Calculated properties

| crystal | space group | lab value | method | remark | energy of formation [eV/atom] |
|---|---|---|---|---|---|
| RhCo2Ni | Pmm2 | - | LDA | doubtful: it includes the strain energy of another functional's geometry | 0.09 |
| Ba3HfZr2O9 | P4/mmm | - | PBEsol | - | -3.46 |
| W3SnS4Se4 | Pmm2 | - | vdW-DF-cx | - | -0.49 |
| InB6N7 | Fmm2 | - | SevenNet-0+D3(BJ) (machine-learned potential) | - | -0.93 |
| ZnSnO2 | P4mm | - | SevenNet-l3i5 (machine-learned potential) | doubtful: it includes the strain energy of another functional's geometry | -1.15 |
| W2S3Te | Imm2 | - | PET-OMat-S (machine-learned potential) | doubtful: it includes the strain energy of another functional's geometry | -0.60 |
| InScAsCl | R3m | - | r2SCAN | doubtful: it includes the strain energy of another functional's geometry | -1.03 |
| Ga2Al4N3Sb3 | P3m1 | - | LDA | doubtful: it includes the strain energy of another functional's geometry | -0.49 |
| K2AuYCl6 | Fm-3m | - | r2SCAN | - | -1.90 |
| SiGe | I-4m2 | - | r2SCAN | - | 0.02 |
| LaLuO3 | P3m1 | - | SCAN | - | -3.84 |
| PtInAl | F-43m | - | PBEsol | - | -0.60 |
| WSiO4 | P-421m | - | TPSS | - | -2.14 |
| NbTa2Si6 | C222 | - | RPBE | doubtful: it includes the strain energy of another functional's geometry | -0.47 |
| ZrTiN2 | R-3m | - | MACE-MPA-0 (machine-learned potential) | - | -1.71 |
| InAl2BP4 | P3m1 | - | LDA | - | -0.22 |
| Mg2CdBiCl3 | P4/mmm | - | PET-OMAD-S (machine-learned potential) | - | -0.94 |
| CSi2 | P3m1 | - | PBEsol | doubtful: it includes the strain energy of another functional's geometry | 0.48 |
| NaCuCl2 | P3m1 | - | PBE | - | -1.07 |
| 2H-SnS2 | P-3m1 | formation enthalpy -153.6 kJ/mol (hexagonal, 298.15 K) | PBE+D3(BJ) | - | -0.53 |
| CoAg | P2/m | - | MACE-MPA-0 (machine-learned potential) | - | 0.43 |
| Pb2HfZrO6 | I4mm | - | PBEsol | - | -2.54 |
| MgAgCu | Imma | - | PET-MAD-S 1.6 (machine-learned potential) | - | -0.08 |
| ZnSnO3 | P2/c | - | MACE-MPA-0 (machine-learned potential) | - | -1.54 |